Simulation summary

α-cristobalite SiO2(101) with 4.9 single silanols per nm², N atom (in C2H9N2Si; bonded to 2 C and Si; accepting an H bond from O) of the adsorbed product of the step O-SiH(NMe2)2* + NH3 → O-SiH(NH2)(NMe2)* + HNMe2 (earlier: SiH(NMe2)3 binds at O-H and loses NMe2 as HNMe2), coverage 0.61 per nm² by HSE06 ΔSCF on r²SCAN+rVV10 geometries (remark: its lab check passed, but had no case like this; the product may have lower forms) -> core-level N 1s binding energy (from the vacuum level of the adsorbate-free surface, calibrated to one measured line) 404.43 eV
amorphous oxide of In and Zn in the atomic ratio 1:2, O atom (bonded to 1 In and 3 Zn; 2.70 Å from the defect) at an O vacancy with two H 4.3 Å away (charge 0; as two H on metals; the missing O was bonded to 4 In; the metals nearest to the vacant site are In at 2.2 Å, In at 2.7 Å, In at 2.7 Å, In at 2.9 Å and Zn at 3.0 Å) by LAK on r²SCAN geometries (remark: such values missed their lab check; a learned potential made the glass; includes a lasting rearrangement of the glass) -> quadrupole coupling C_Q of ¹⁷O 2.60 MHz
initially bare (100) surface of ZrN after replacing 4.8 N per nm² with 3 F each, surface area of 0.84 nm² per cell by r²SCAN+rVV10 (remark: a rebuilt layer, which a real surface needn't reach; from a provisional projection; its electronic state is in doubt) -> mean ICOHP of the intact back bonds to N before the modification (surface Zr bonded to 1 F of the added atoms) -3.30 eV, mean ICOHP of the intact back bonds to N after the modification (surface Zr bonded to 1 F of the added atoms) -3.47 eV
NH3* → NH2* + H* on Ru(0001) already carrying 9.8 × 10¹⁴ CO/cm², in-plane cell area 1.02 nm² by RPBE//rev-vdW-DF2 -> activation barrier from the adsorbed reactant 1.82 eV, reverse activation barrier from the separately adsorbed products 1.22 eV, energy of the transition state less that on the clean surface, both relative to the gas 0.31 eV
amorphous-phase Ga2O3, O atom (neighbours Ga at 1.88 Å (which has 4 O), Ga at 1.93 Å (4 O), Ga at 1.94 Å (5 O); 2.36 Å from the defect) at an O vacancy (charge 0; the missing O was bonded to 3 Ga; nearest metals Ga at 1.5 Å, Ga at 1.6 Å, Ga at 2.1 Å, Ga at 3.2 Å and Ga at 3.4 Å), broadened by 1 eV, energy scale aligned to the experimental peak of ZnO by LAK with a full core hole on r²SCAN geometries (remark: such values missed their lab check; a learned potential made the glass) -> onset of the O K-edge absorption (where the cross-section reaches 0.25 Mb) 532.00 eV, centroid of the O K-edge absorption (over 528 to 548 eV) 538.73 eV, peak energy of the O K-edge absorption (1st of 3 peaks) 534.9 eV, peak energy of the O K-edge absorption (2nd of 3 peaks) 537.9 eV, peak energy of the O K-edge absorption (3rd of 3 peaks) 540.2 eV
silicon (Si), Tc_{Si} defect, M_tot = 1 μ_B at q = 0, M_tot = 0 μ_B at q = -1 by r²SCAN + one-dimensional multiphonon theory with HSE06 coupling (remark: other routes probably dominate; depends on where the coupling is taken; such values missed their lab check badly, and real capture can be far faster) -> direct multiphonon capture cross-section at 300 K (electron capture at charge 0) 3.9e-23 cm²
wurtzite GaN (space group P63mc), Mn on Ga's site next to interstitial F, charge 0, spin 3/2, about Cs symmetry, nucleus: Ga with 4 N at 1.93 to 1.94 Å, 3.26 Å from the atom with the most spin, mean of 2 alike by DD-PBE0 on HSE06 geometries -> quadrupole coupling eQVzz/h of ⁶⁹Ga 4.46 MHz, net spin on the atom (in its Voronoi cell) 0.009 electrons
C (space group Fd-3m), O on C's site next to a vacancy of C, net spin 3 μB at charge -1 and 2 μB at charge -2 by DD-r²SCAN + one-dimensional multiphonon theory with HSE06 coupling (remark: the spin is unsure; a lower electronic state was found; from an extrapolated curve; such values missed their lab check badly, and real capture can be far faster) -> direct multiphonon capture cross-section at 300 K (electron capture at charge -1) 6.8e-19 cm²